Calculated properties

formula  system  method  remark  E_TS relative to the separated reactants [eV]  barrier height measured from the adsorbed state [eV]  increase in TS energy caused by the inhibitor, relative to the uninhibited surface, each at its best site [eV]
clean Ru(0001)  reaction Ru(chd)(CO)3 → C9H7O3Ru* + H* (by C-H scission; Ru(chd)(CO)3 = tricarbonyl(1,3-cyclohexadiene)ruthenium) at a full inhibitor layer of ethanol (bound by EtOH → C2H5O* + ½ H2; 5.7 per nm²), surface cell area 1.57 nm²  r2SCAN+rVV10  not checked against measurements; an unconfirmed saddle; the inhibitors move aside, over an unknown barrier  1.27  1.74  4.25